In$_{4}$NP$_{2}$As in Pm, no. 6, -3% biaxial strain in the (100) plane, other dimensions held by GGA-PBEsol → strain energy per atom 24.39 meV per atom, average in-plane stress (tensile positive) -5.873 GPa
Mn2Fe5Pd3 in P2/m by rev-vdW-DF2 (remark: doubtful: it includes the strain energy of another functional's geometry) → ΔE$_{f}$ 0.06 eV/atom
AlCoLa$_{2}$O$_{6}$ in R-3, no. 148 by HSE → calculated minimum vertical band gap 4.006 eV
TiSiC$_{2}$ in P6$_{3}$mc, no. 186 by MACE-MPA-0 (machine-learned potential) → ΔE$_{f}$ -0.12 eV/atom
Co$_{5}$Y$_{2}$P$_{2}$ in P4/mmm, no. 123, +3% biaxial strain in the (001) plane, other dimensions held by HSE → DOS within ~0.2 eV of E$_{F}$ 0.203 states/eV per atom, spin polarization near the Fermi level 8.08 %, largest single-site spin moment (m$_{max}$) 1.913 μ_B
InCd$_{2}$CuSe$_{4}$ in I-42m, no. 121 by PET-OMAD-S+D3(BJ) (machine-learned potential) → bulk modulus B 61 GPa
MoTa$_{7}$ in I4/mmm, no. 139 by PET-OMat-S (machine-learned potential) (remark: without LO-TO splitting) → highest Γ-point phonon frequency 180 cm^-1
Ti2VSe6 in C2/m by optB88-vdW (remark: doubtful: it includes the strain energy of another functional's geometry) → ΔE$_{f}$ -1.06 eV/atom